First-principles data

crystal	symmetry	case	method	remark	result	measured
Al1 Ga1 Li2 O4(010) surface	C2/m, monoclinic	7.2 Å thick	HSE06@PBE	-	calculated band gap 4.22 eV	-
Al1 C1 Cr1 Mo1	P6₃mc, hexagonal	neutral Al on the Mo site, 32-atom host supercell	PBEsol	-	mean outward shift of the defect site's first shell of neighbours -0.024 Å; largest shift of a host atom 0.077 Å	-
C3 Hf2 Mo2	R3m, rhombohedral	neutral missing Hf atom (3-fold site), 28-atom host supercell	PBE	-	density of states within about 0.4 eV of the Fermi level 0.473 states/eV per atom	-
cubic silver oxide(111) surface	Pn-3m, cubic	8.2 Å thick	r2SCAN	-	ionization potential 5.14 eV	-
Fe1 Mn2 Si1	Fm-3m, cubic	neutral Mn on the Si site, 32-atom host supercell	TPSS	not the ground state; doubtful	density of states within about 0.4 eV of the Fermi level 0.899 states/eV per atom; spin polarisation near the Fermi level 19.10 %; net spin moment of the cell 15.91 μB; largest spin moment on one atom 2.045 μB	-
Bi1 Sb1 Se1 Te2	-	neutral missing Sb atom (next to 2 Se and 4 Te) in a sheet, 20-atom simulation cell, with respect to the elemental phases	SevenNet-0 (machine-learned potential)	-	defect formation energy 1.16 eV	-
Cd1 Mg2 O4 Zn1(010) surface	Cm, monoclinic	8.4 Å thick	PBE	-	electron affinity 4.02 eV	-
Al8 Co1 Pt1 Rh4 Ru2	I4mm, tetragonal	-	PBEsol	-	density of states within about 0.4 eV of the Fermi level 0.303 states/eV per atom; spin polarisation near the Fermi level -1.52 %; largest spin moment on one atom 0.456 μB; energy of mixing from RuRh2CoAl4 and RuRh2PtAl4 in the P4mm structure -1.616 meV/atom	-
PtNi3	Cmmm	-	AM05	-	density of states within about 0.4 eV of the Fermi level 1.518 states/eV per atom; spin polarisation near the Fermi level -54.83 %; largest spin moment on one atom 0.760 μB	-
α-CeIr₂Si₂(100) surface	-	4.1 Å thick	PBEsol	-	density of states within about 0.2 eV of the Fermi level 1.583 states/eV per atom	-
O7 Sc2 Si1 Ti1	Cm, monoclinic	-	PBEsol	-	transverse speed of sound in a polycrystal 4.098 km/s; elastic Debye temperature 593.4 K	-
Mo1 Si10 W4	Fmmm, orthorhombic	Re on the W site (site 1 of 2), 1 out of 12	PBEsol	doubtful	substitution energy 0.19 eV	-
Mg1 O4 Sc2	Fd-3m, cubic	-	LDA	-	volume 11.6 Å³ per atom	-
Ge1 Si1 Ti2	Pmmm, orthorhombic	-	PET-MAD-S 1.6 (machine-learned potential)	-	shear modulus (Hill average) 32.96 GPa; Young's modulus (Hill average) 90.87 GPa	-
As4 In8 N2 P1 Sb1	P1, triclinic	-	PET-MAD-S 1.6 (machine-learned potential)	-	volume 25.1 Å³ per atom	-
Al1 F5 Fe1(100) surface	Immm, orthorhombic	9.0 Å thick	RPBE	-	ionization potential 3.78 eV	-
Be3 Ti1	Immm, orthorhombic	-	PBE	-	density of states within about 0.4 eV of the Fermi level 0.499 states/eV per atom; highest zone-centre vibration of the computed cell 599.1 cm⁻¹; Drude plasma energy (mean over directions) 5.089 eV; resistivity times mean free path, ρλ (mean over directions) 8.748 10⁻¹⁶ Ω m²; energy of mixing from Be and Ti in the P63/mmc structure 158.5 meV/atom	-
Si4C3Ge	Amm2	neutral Si vacancy (next to 3 C), 32-atom cell	r2SCAN	-	mean outward shift of the defect site's first shell of neighbours 0.079 Å; largest shift of a host atom 1.825 Å	-
Ni2PAs	C2/m	(010) surface, 7.0 Å film	PET-OMat-S (machine-learned potential)	-	surface energy 0.96 J/m²	-
C3 Ge5	P-43m, cubic	-	r2SCAN	-	volume 14.4 Å³ per atom	-
α-quartz SiO2	P3221	(0001) surface, 7.3 Å film	HSE06@PBE	-	calculated band gap 5.52 eV	bulk SiO2 (quartz, P3121): band gap = 9.0 eV (approximate)
Al1 C2 V1(11-20) surface	P3m1, trigonal	6.8 Å thick	MACE-MPA-0 (machine-learned potential)	-	surface energy 2.00 J/m²	-
S1 Se1 Zn2(010) surface	Pmc2₁, orthorhombic	6.7 Å thick	PBE0@PBE	-	electron affinity 3.05 eV	-
Cd4SnSiO8	P2/m	-	PBE+D3	-	mean electron mass 0.15 electron masses	-